Computed values

formula  symmetry  functional  remark  result
BaMgBi2  I4/mmm, no. 139  r²SCAN+rVV10  metallic, and in good metals electrons carry most of the heat  K/μ 1.36; vl 3.14 km/s; transverse wave speed cT 1.91 km/s; average elastic wave velocity vm 2.11 km/s; T_Debye 194 K; lower limit of lattice thermal conductivity 0.37 W/(m K)
Zr2NbB6  P6/mmm, no. 191  r2SCAN  -  zz component of the Zr electric-field-gradient tensor in its principal axis system 4.43 ×10²¹ V/m²; quadrupole asymmetry parameter for zirconium 0.00; Zr NQCC (absolute value) 18.8 MHz; highest ν_NQR(Zr) 5.65 MHz; zz component of the Nb electric-field-gradient tensor in its principal axis system 1.91 ×10²¹ V/m²; quadrupole asymmetry parameter for niobium 0.00
ScTiAs  I4/mmm, no. 139  r2SCAN  -  worst-axis resistivity scaling figure of merit ρ0 × λ 31.8 ×10⁻¹⁶ Ω m²
Mn5Ga  Cmmm, no. 65  r2SCAN  -  Mn 3d projected DOS at the Fermi level (states/eV per Mn atom) 0.43; Ga 4s projected DOS at the Fermi level (states/eV per Ga atom) 0.021; Ga 4p projected DOS at the Fermi level (states/eV per Ga atom) 0.34
CaPdAu4  F-43m  r2SCAN  -  shear modulus 38.4 GPa; Young's modulus E 104 GPa; Poisson's ratio 0.35; calculated density 13.4 g/cm^3; bulk modulus B 115 GPa; universal elastic anisotropy index 0.36
BaCu2BSe4  I-42m, no. 121  r2SCAN  -  CIELAB lightness L* 49; a* value -2; b* value -10; colour coordinate C* (CIELAB) 11
PaUSbN2  I4mm, no. 107  r2SCAN  -  worst-axis resistivity scaling figure of merit ρ0 × λ 961 ×10⁻¹⁶ Ω m²; degree of spin polarization of the current 100 %
Fr2Np2O7  C2/m, no. 12  r2SCAN  -  a-axis electron effective mass 1.9 m_e; electron effective mass along the b axis 4.0 m_e
CaCrMnC2  I-4m2, no. 119  r2SCAN  metallic, and in good metals electrons carry most of the heat  K/μ 2.15; vl 6.25 km/s; transverse wave speed cT 3.35 km/s; average elastic wave velocity vm 3.74 km/s; T_Debye 474 K; lower limit of lattice thermal conductivity 1.3 W/(m K)
W2MnFe3  P6_3/mmc, no. 194  r2SCAN  -  free-carrier plasma energy without interband screening 3.08 eV; minimum principal-axis bare plasma energy ħω_p,min 2.74 eV; lowest bulk plasmon energy 21.95 eV; plasmonic figure of merit −ε′/ε″ at 633 nm 0.12; solar energy absorption of an opaque layer 37 %; luminous transmittance T_lum for a 10 nm thin film 15 %
C26H36MnN2O14  P-1, no. 2  r²SCAN+rVV10  -  average Bader charge of N -1.33 e; average Bader charge of H 0.32 e; average Bader charge of Mn 1.59 e; average Bader charge of C 0.28 e; average Bader charge of O -1.27 e
CaAg6Ga4  P-6m2  r2SCAN  -  Ag–Ga nearest-neighbor distance 2.59 angstrom; Ca–Ga nearest-neighbor distance 3.36 angstrom
quadruple perovskite CaCu3Mn4O12  Im-3, no. 204  HSE06  -  electron effective mass for density of states calculations 1.0 m_e; Nc at 300 K 2.6e+19 per cm³; hole mass 1.2 m_e; hole DOS mass mdh 1.4 m_e; Nv at 300 K 4.2e+19 per cm³
lead(II) zirconate (PbZrO3)  P4mm, no. 99  r²SCAN shifted to the HSE06 gap  -  optical absorption edge at 1 μm⁻¹ (direct transitions only) 3.74 eV; calculated absorption onset energy minus bandgap 0.56 eV; optical absorption edge at 10 μm⁻¹ (direct transitions only) 4.69 eV; absorption coefficient at 589 nm from direct transitions 0.00 per μm; photovoltaic efficiency limit of a 0.5 μm film from direct optical transitions 0.3 %
Y2NiIn  P4/mmm, no. 123  r2SCAN  metallic, and in good metals electrons carry most of the heat  K/μ 2.19; vl 4.29 km/s; transverse wave speed cT 2.28 km/s; average elastic wave velocity vm 2.55 km/s; T_Debye 268 K; lower limit of lattice thermal conductivity 0.61 W/(m K)
Rb2CoBr2F2  C2/m, no. 12  r²SCAN+U+rVV10  -  average Bader volume of Rb 26.3 Å³; average Bader volume of Co 11.2 Å³; average Bader volume of Br 37.1 Å³; average Bader volume of F 15.5 Å³
Pd7AgTe2  I4/mmm, no. 139  r2SCAN  -  mean interband ε″ (800–2500 nm) 40
Sc3Cu2Ga3  Cmcm, no. 63  r2SCAN  -  calculated bandgap energy 0.00 eV
Cs4AmO5  I4  r²SCAN shifted to the HSE06 gap  -  static index of refraction (electronic only) 1.88; optical permittivity ε_opt 3.54; refractive index at 589 nm 1.96; Δn(λ → ∞) 0.146; birefringence (λ = 589 nm) 0.185; optical absorption edge at 1 μm⁻¹ (direct transitions only) 2.28 eV
Y2Rh2Ge  C2/c, no. 15  r2SCAN  -  ε2^inter(0.5 eV) 50; ε2^inter(0.75 eV) 44; ε2^inter(1 eV) 37; ε2^inter(1.25 eV) 26; ε2^inter(1.5 eV) 23; ε2^inter(2 eV) 16
BiCu6O8Br  Fm-3m, no. 225  r2SCAN  -  V/N 12.3 A^3/atom
Ca4AuZn  P4/mmm, no. 123  r2SCAN  -  V/N 29.8 A^3/atom
La2FeAlO6  R-3, no. 148  HSE06  -  calculated Eg (direct) 3.72 eV
Sc3(SeO3)4F  P6_3, no. 173  r2SCAN  -  r2SCAN band gap without spin-orbit coupling 4.62 eV